Simulation summary

Calculations on WMnPd14 (P4/mmm) with DFT (r2SCAN) yield a states at the Fermi level of 0.85 per eV per atom.
With r2SCAN+U+rVV10, we obtain for Rb2NaCrBr6 (Fm-3m) a nearest neighbours (Cr–Br) of 2.51 Å, a nearest neighbours (Na–Br) of 2.82 Å and a nearest neighbours (Rb–Br) of 3.77 Å.